Formula & Symmetry & System & Method & Remark & Result \\
\hline
MgSO$_4$ & Cmcm, no. 63 & Mg vacancy & r2SCAN with HSE06 band edges & further charges may be stable & double acceptor level (-/2-) above E$_v$ 2.80 eV; double acceptor level (-/2-) below E$_c$ 4.99 eV \\
SbAsSe$_3$ & Pnma, no. 62 & F on the Se site, 4c site (0.17, 0.25, 0.97) & HSE & further charges may be stable & transition level (+/-) above E$_v$ 0.86 eV; transition level (+/-) below E$_c$ 0.07 eV \\